When one H2 molecule in a-Sc2O3 is calculated with r2SCAN+rVV10 (remark: not checked against measurements; a learned potential made the glass; for the intact gas, which may also react with the glass; in some cells the top is approximate, as no saddle converged, or a lower path may be missing), the overall permeation barrier along the optimal minimum-energy path (MEP) through the glass, referenced to the isolated gas species (5-cell median) is 1.91 eV, the zero-point-corrected permeation barrier (maximum along the most favorable pathway through the glass, referenced to the isolated gas-phase species, median of 5 simulation cells) is 2.17 eV, the median diffusion activation energy E_D (5 cells, maximum along the most favourable pathway through the glass, measured from the most stable site) is 1.36 eV and the zero-point-corrected migration barrier (maximum along the most favorable pathway through the glass, referenced to the deepest site, median of 5 simulation cells) is 1.37 eV.

We ran LAK on r2SCAN geometries on an In atom (bonded to 6 O at 2.17 to 2.30 Å) in a-In-Zn-O (cation ratio In:Zn = 5:1) (pristine, quenched model 6) (remark: such values missed their lab check, which had only other elements; a learned potential made the glass) and found that its ¹¹⁵In NQCC (C_Q) is 168 MHz.

We ran PBEsol on HSE06 geometries on the Cr_{i}-Au_{Si} complex in diamond cubic Si (space group Fd-3m) (charge +1, spin 1, about C3v symmetry, nucleus: Si with 3 Si at 2.33 Å and 1 Au at 2.36 Å, 4.95 Å from the atom with the most spin) (remark: may be spin-contaminated; the isotropic part lacks core polarization) and found that its ²⁹Si isotropic hyperfine coupling constant is 6.57 MHz and its anisotropic ²⁹Si hyperfine constant b (A∥ = a + 2b) is 5.27 MHz.

We ran DD-r2SCAN + one-dimensional multiphonon theory with HSE06 coupling on the v_{Al}-Sc_{Al} complex in wurtzite AlN (space group P6_3mc) (total magnetic moment 2 μB for q = -1 and 1 μB for q = -2) (remark: from an extrapolated curve; other routes probably dominate; such values missed their lab check badly, and real capture can be far faster) and found that its direct non-radiative multiphonon capture cross-section for holes at 300 K, defect initially in charge state -2 is 6.1e-24 cm².

We ran r2SCAN on a Co_{Sr} center in cubic SrTiO3 (space group Pm-3m) (remark: this charge state isn't settled) and found that its closest cobalt–oxygen distance, charge state +2 is 1.82 Å and its off-centre displacement of the Co atom at charge +2 is 1.13 Å.

We ran r2SCAN on an O atom (bonded to 1 In and 3 Zn; 3.26 Å from the defect) at interstitial H (charge -1; as a hydroxyl; nearest metals Zn at 2.3 Å, Zn at 2.4 Å, Zn at 2.7 Å, In at 2.7 Å and In at 3.0 Å) in a-In-Zn-O (cation ratio In:Zn = 2:1) (remark: such values missed their lab check; a learned potential made the glass; it may ionize in a larger cell; metals trap two of the electrons, and in HSE06 such forms are almost never as stable as charge +1) and found that its ¹⁷O quadrupolar coupling constant C_Q is 2.63 MHz and its quadrupolar asymmetry parameter η_Q is 0.41.

When the band of the bend of OH bonded to Si (mixed with the Si-O stretch of OH bonded to Si; 2 modes per cell) at the reacting site before the step O-SiMe3* + GaMe3 → O-GaMe2* + SiMe4 (earlier: SiMe3(NMe2) binds at O-H and loses NMe2 as HNMe2) on alpha-cristobalite SiO2 (101) surface carrying 4.9 × 10¹⁴ single silanols/cm² (lateral cell size 1.6 nm²) is calculated with r2SCAN+rVV10 (remark: such values missed their lab check in r2SCAN+rVV10), the lowest harmonic normal-mode frequency within the band is 889 cm-1, the harmonic wavenumber of the highest mode in the band is 902 cm-1, the harmonic vibrational frequency for an electric field normal to the surface is 902 cm-1 and the infrared absorption wavenumber (harmonic approx., in-plane field) is 897 cm-1.

We ran r2SCAN on HSE06 geometries on the Ge_{Al}-Ca_{Al} complex in α-Al2O3 (charge -1, spin 1/2, about C3 symmetry, nucleus: O with 2 Al at 1.82 to 1.84 Å, 1 Ge at 2.02 Å and 1 Ca at 2.29 Å, 2.02 Å from the atom with the most spin, mean of 3 alike) (remark: this charge is never the stable one; in a test radical the isotropic part was over 25% off the all-electron value) and found that its a_iso(¹⁷O) is -62.7 MHz and its ¹⁷O anisotropic HFCC A_aniso (A∥ = A_iso + 2A_aniso) is -10.2 MHz.

When the v_{Ga}-S_{As} complex in zinc-blende GaAs (total magnetic moment 2 μB for q = 0 and 1 μB for q = -1) is calculated with r2SCAN (remark: the spin is unsure; depends on the cell's size), the ΔQ (0/-1) is 1.75 amu^½ Å and the peak atomic displacement for the 0/-1 charge-state pair is 0.08 Å.

We ran G0W0@ωB97X-D3(BJ)//ωB97X-D3(BJ) on gaseous Ti(NCO)(OMe)3 (name: (isocyanato)trimethoxotitanium) (remark: not checked against measurements) and found that its BE of occupied level 13 (levels counted from the highest, degeneracies grouped) is 27.7 eV, its BE of occupied level 14 (levels counted from the highest, degeneracies grouped) is 30.5 eV and its BE of occupied level 15 (levels counted from the highest, degeneracies grouped) is 32.9 eV.

We ran PBEsol ΔSCF on r2SCAN+rVV10 geometries on an O atom (bonded to C, and to 2 Co of the surface) of intact adsorbed tBuCOOH on bare Co(0001) slab (at a coverage of 1.19/nm²) (remark: not checked against measurements) and found that its core-level O 1s binding-energy shift (relative to O bonded to C in gaseous tBuCOOH, after adding the adsorbate-free surface's work function) is -0.09 eV.

When a hydroxyl's O at interstitial H (charge +1) in amorphous InGaZnO4 is calculated with LAK ΔSCF on r2SCAN geometries (remark: a learned potential made the glass; without the cell's charged background, about 0.2 eV higher per unit of positive charge; some sites aren't minima in HSE06; some sites include a lasting rearrangement of the glass), the chemical shift of the O 1s binding energy with respect to its average in the defect-free film, averaged over the 7 O atoms bound to 2 In and 1 Ga is 1.78 eV and the chemical shift of the O 1s binding energy with respect to its average in the defect-free film, averaged over the 9 O atoms bound to 1 In and 1 Ga is 1.29 eV.

We ran optB88-vdW//rev-vdW-DF2 on the reaction CH3CH2I* → C2H5* + I* on Ru(0001) precovered with 1.3 hfac per nm² (1.59 nm² cell, hfac: hexafluoroacetylacetonate) (remark: the same calculation in rev-vdW-DF2 missed its lab check on clean surfaces' barriers; any barrier to entering the layer is left out; further bonds break past the saddle) and found that its saddle-point energy with respect to the gaseous reactant is -1.54 eV.

We ran PBE0-D3(BJ)//ωB97X-D3(BJ) on the gas-phase abstraction Cu(P(CH3)3)(acac) + CH3 → Cu(P(CH2)(CH3)2)(acac) + CH4 (acac: acetylacetonate) (remark: the same calculation in ωB97M-V missed its lab check on transition metals' reaction enthalpies) and found that its heat of reaction ΔH at 298 K is -27.7 kJ/mol.

We ran r2SCAN with semicore states on a Zn atom (bonded to 5 O at 2.01 to 2.27 Å) in amorphous In-Ga-Zn oxide (In:Ga:Zn = 5:1:3) (defect-free, quenched sample 6) (remark: such values missed their lab check; a learned potential made the glass) and found that its zinc-67 quadrupolar coupling C_Q is 11.2 MHz.

We ran r2SCAN on HSE06 geometries on the Li_{i}-La_{Hf} complex in monoclinic HfO2 (charge +1, spin 1/2, about C1 symmetry, nucleus: O with 3 Hf at 2.03 to 2.13 Å, 2.74 Å from the atom with the most spin) (remark: in a test radical the isotropic part was over 25% off the all-electron value) and found that its a_iso(¹⁷O) is -5.54 MHz and its ¹⁷O anisotropic HFCC A_aniso (A∥ = A_iso + 2A_aniso) is -5.03 MHz.